DFT-HSE06 predicts that Ba on Hf's site next to Zr on Hf's site in monoclinic HfO2 in P21/c (charge -1, spin 1/2, about C1 symmetry, nucleus: O with 2 Hf at 2.00 to 2.07 Å, 1 O at 2.04 Å and 1 Ba at 2.45 Å, 2.04 Å from the atom with the most spin) (remark: this charge is never the stable one) has a principal ¹⁷O hyperfine value (smallest in size) of 7.35 MHz, a principal ¹⁷O hyperfine value (middle in size) of 9.09 MHz, a principal ¹⁷O hyperfine value (largest in size) of -214 MHz and a core-polarization part of the isotropic ¹⁷O hyperfine coupling of 63.4 MHz.